Simulation summary

Compound & Case & Functional & Remark & Bulk modulus (Voigt–Reuss–Hill average) [GPa] & G_H [GPa] \\
\hline
Sc/Nb co-substituted Pca2₁ ZrO₂ (Sc on 6.25% of cation sites, Nb on 6.25% of cation sites) & fully relaxed, single Zr₂₈Sc₂Nb₂O₆₄ SQS & r²SCAN+rVV10 & not checked against measurements & 205 & 108 \\
monoclinic (P21/c) HfO2 with Er on 18.8% of the cation sites and compensating vacancies on 4.69% of the O sites & stress-free, one quasi-random Hf26Er6O61 cell & r²SCAN+rVV10 & not checked against measurements & 185 & 90 \\
polar orthorhombic (Pca21) ZrO2 with Te on 12.5% of the cation sites & stress-free, one quasi-random Zr28Te4O64 cell & DFT-HSE06 & not checked against measurements & 184 & 98 \\
tetragonal (P42/nmc) HfO2 with La on 12.5% of the cation sites and Ta on 12.5% of the cation sites & stress-free, one quasi-random Hf24La4Ta4O64 cell & r²SCAN+rVV10 & not checked against measurements; the tetragonal cell is distorted, and is tetragonal only on average & 181 & 53 \\
monoclinic (P21/c) ZrO2 with Si on 6.25% of the cation sites and Ti on 6.25% of the cation sites & stress-free, one quasi-random Zr28Si2Ti2O64 cell & r²SCAN+rVV10 & not checked against measurements; the monoclinic phase is strongly distorted & 181 & 81 \\
polar orthorhombic (Pca21) ZrO2 with Bi on 18.8% of the cation sites and compensating vacancies on 4.69% of the O sites & stress-free, one quasi-random Zr26Bi6O61 cell & DFT-HSE06 & not checked against measurements; a more distorted form of the stress-free polar phase is lower; uncertain, as one strain is very soft & 142 & 59 \\
polar Pca2₁ phase of Hf₀.₅Zr₀.₅O₂ with 18.8 cat.% Dy and compensating vacancies on 4.69% of O sites & fully relaxed, single Hf₁₃Zr₁₃Dy₆O₆₁ SQS & DFT-PBEsol & not checked against measurements; the polar phase is strongly distorted; a more distorted form of the stress-free polar phase is lower; uncertain, as one strain is very soft & 181 & 70 \\
polar orthorhombic (Pca21) Hf0.5Zr0.5O2 with Mg on 9.38% of the cation sites and compensating vacancies on 4.69% of the O sites & stress-free, one quasi-random Zr15Hf14Mg3O61 cell & DFT-PBEsol & not checked against measurements & 187 & 79 \\
HfO₂ in the monoclinic P21/c phase with cation-site fractions of 6.25% Y and 6.25% Gd and a compensating O-site vacancy fraction of 3.12% & fully relaxed, single Hf₂₈Y₂Gd₂O₆₂ SQS & r²SCAN+rVV10 & not checked against measurements & 191 & 93 \\
P21/c ZrO₂ with 3.12% of the cations replaced by Lu and 3.12% by Nb & fully relaxed, single Zr₃₀LuNbO₆₄ SQS & r²SCAN+rVV10 & not checked against measurements & 166 & 93 \\
polar o-phase HfO₂ with Si replacing 6.25% of the cations plane by plane, in adjacent cation planes normal to its b axis & Hf₃₀Si₂O₆₄ supercell, cell shape and volume relaxed to zero stress & DFT-HSE06 & not checked against measurements; the polar phase is strongly distorted; uncertain, as one strain is very soft & 178 & 64 \\
ZrO₂:Sb (12.5 cat%) in the monoclinic P21/c phase with compensating V_O on 3.12% of sites & fully relaxed, single Zr₂₈Sb₄O₆₂ SQS & r²SCAN+rVV10 & not checked against measurements & 176 & 76 \\